Simulation summary

Crystal  Theory  Mo-N bond length within the adsorbate [Å]
MoN(CO) on Mo/N-terminated β-Mo2N(001)  rev-vdW-DF2  1.77